Simulation summary

compound & symmetry & functional & remark & result \\
\hline
CoGaNbS4 & P-4m2 & r²SCAN+rVV10 & the magnetic order is undecided & magnetic moment 0.06 μB per atom \\
Fe$_{4}$Ga$_{2}$O$_{9}$ & C2/m & r2SCAN & - & E$_{f}$ -1.78 eV/atom \\
Rh2OS2 & C2/c & r²SCAN+rVV10 & - & atomic volume 14.1 Å³ per atom \\
Mn$_{3}$MoN$_{4}$ & I$\bar{4}$2m & HSE06 & - & theoretical bandgap 1.68 eV \\
Mg5CBi2 & Cmcm & r²SCAN+rVV10 & - & E$_{f}$ -0.15 eV/atom \\
CsBiSe$_{2}$ & R$\bar{3}$m & HSE06 & - & theoretical direct gap E$_{g}$^dir 2.07 eV; theoretical band-gap energy (incl. SOC) 1.13 eV \\
Ti$_{4}$NbN$_{4}$ & I4/m & r2SCAN & - & G-modulus 155.1 GPa; Young's modulus (Y) 389 GPa \\
LiV2Co2Pd7 & P4/mmm & PBEsol & - & E$_{f}$ -0.22 eV/atom \\